Simulation summary

formula  case  theory  alloy formation energy referenced to the corresponding WMoTe4 and WMoSe4 sheets [meV atom⁻¹]
W2Mo2TeSe7  sheet  PET-OMat-S (machine-learned potential)  -6.245